[r2SCAN+rVV10] W(110) in contact with BeAl₂O₄(101) (remark: this method failed a lab check: a work of adhesion's change between two substrates): ideal work of separation = 2.14 J/m², work of adhesion (limited to the metal's work of cohesion) = 2.14 J/m², equilibrium contact angle = 117 °
[r2SCAN+rVV10] NiAl(110) in contact with Ni₂Si(101): ideal work of separation = 3.56 J/m², work of adhesion (limited to the metal's work of cohesion) = 3.56 J/m², equilibrium contact angle = 38 °, vertical distance across the interface = 1.75 Å